Calculated properties

elementary step CH$_3$CH$_2$C* + * → CH$_3$CHC* + H* on Mo(321); RPBE//rev-vdW-DF2 (remark: not checked against measurements); reaction energy for separately adsorbed reactants and products: -0.38 eV
elementary step AlH$_3$Cl* + * → AlH$_3$* + Cl* on Cu(111); optB88-vdW//rev-vdW-DF2 (remark: this method puts whole depositions too far uphill); reaction energy for separately adsorbed reactants and products: 0.43 eV
AlN(10-10), with one F on each top Al and one H on each top N, after replacing 1.1 N per nm² by 3 F each, 0.93 nm² surface cell; r2SCAN+rVV10 (remark: a rebuilt layer, which a real surface needn't reach); avg. Bader partial charge, added F on 1 Al: -0.87 e; average F–Al distance for added F with 1 bonded Al neighbours: 1.653 Å
GaN (space group P6$_3$mc, #186), Al_Ga at the perfect basal screw dislocation, Burgers vector 1/3⟨11-20⟩, line along ⟨11-20⟩, core structure: shuffle set, in the middle of a six-membered ring, one defect per 12.7 Å of line; DFT (r2SCAN) (remark: this method missed its lab check in Si; only the best place tried, as it's hardly bound or is repelled); defect–dislocation interaction energy at defect charge q = 0, with attraction counted as positive: -0.02 eV
gas-phase dissociative ionization e⁻ + AlMe2(iPr) → AlMe(iPr) + CH3⁺ + 2 e⁻; CCSD(T)//ωB97X-D3(BJ) (remark: not checked against measurements); thermodynamic threshold energy at 0 K: 13.33 eV
gaseous HfF4(NMe3)⁻, doublet, anion of: tetrafluoro(trimethylamine)hafnium; ωB97X-D3(BJ) (remark: the ion is at best metastable); central atom–ligand distance d(Hf–F): 1.990 Å; r(Hf-N): 2.584 Å; F-Hf-F bond angle (min.): 88 °; maximum F–Hf–F valence angle: 165 °; smallest F–Hf–N bond angle: 78 °; widest F–Hf–N angle: 85 °
F-covered RuAl(110) at a coverage of 1.0 F atoms/nm², starting from the clean surface, 1.00 nm² surface cell; r2SCAN+rVV10 (remark: r2SCAN+rVV10's magnetism here may be an artefact; this method missed its lab check on level shifts); φ: 4.97 eV; work function change relative to the unmodified surface: 0.13 eV
amorphous SiO2 with 4.1 OH per nm², BCl3 adsorbed, 1.45 nm² cell; transition-state theory on ωB97M-V//r2SCAN+rVV10 (remark: not checked against measurements; one patch of a glass that a learned potential made; the slab has a lower form); Arrhenius E$_{des}$ for intact molecular desorption at 250 °C: 0.74 eV; log10 k$_{des}$ (k$_{des}$ in s⁻¹) for desorption of the intact molecule at 150 °C: 8.4; log10 k$_{des}$ (k$_{des}$ in s⁻¹) for desorption of the intact molecule at 250 °C: 10.1; log10 k$_{des}$ (k$_{des}$ in s⁻¹) for desorption of the intact molecule at 350 °C: 11.3; log10 k$_{des}$ (k$_{des}$ in s⁻¹) for desorption of the intact molecule at 450 °C: 12.1